First-principles data

At the DFT-PBE level, La4O4SSe [P2/m, monoclinic] ((001) plane strained biaxially by +3.6%, remaining dimensions unchanged) shows an average electron effective mass of 1.03 mₑ.